According to r²SCAN, AgSnCrSe3 in Cmcm has a density of states within about 0.4 eV of the Fermi level of 0.198 states/eV per atom, a spin polarisation near the Fermi level of 66.33 % and a largest spin moment on one atom of 3.076 μB.